First-principles data

We ran DFT-HSE06 on Ga2InP2As (Pmm2) and found that its calculated smallest direct gap is 1.556 eV.

When ordered ZrSi0.5Ge0.5O4 (I-4m2, tetragonal) is calculated with ωB97X, the calculated smallest direct gap is 12.16 eV and the median energy of the optical transitions is 16.86 eV.

When PdSeBr (C2/m, monoclinic) is calculated with DFT-HSE06, the calculated smallest direct gap is 2.007 eV.

When La3YLu2O9 (P3m1, trigonal) is calculated with HSEsol, the calculated smallest direct gap is 5.473 eV.

When delafossite CuInO2 (R-3m) (+4.5% shear strain between [1-100] and [11-20]) is calculated with HISS, the calculated smallest direct gap is 3.663 eV, the energy relative to the unstrained cell is 5.352 meV/atom and the shear stress is 2.824 GPa.

When SiP2O6F2 (P-3, trigonal) is calculated with DD-r2SCANH, the calculated smallest direct gap is 11.57 eV.

When Sc2ZnGeO5 (P3m1, trigonal) is calculated with AK13, the calculated smallest direct gap is 2.949 eV.

When COS (R3m) is calculated with GW (G0W0@r2SCAN), the calculated smallest direct gap is 9.090 eV.